crystal & symmetry & system & theory & result \\
\hline
rhombohedral BaTiO3 & R3m & N on O's site & r2SCAN & Bader charge on N for defect charge state q = +5 0.37 e; Bader charge on N for defect charge state q = +4 0.05 e; Bader charge on N for defect charge state q = +3 -0.22 e; Bader charge on N for defect charge state q = +1 -0.82 e; Bader charge on N for defect charge state q = 0 -1.20 e; Bader charge on N for defect charge state q = -1 -1.49 e \\
Al2SbAs & P-4m2 & N on As's site, an ordered alloy & r2SCAN+rVV10 & Bader charge on N for defect charge state q = 0 -2.47 e \\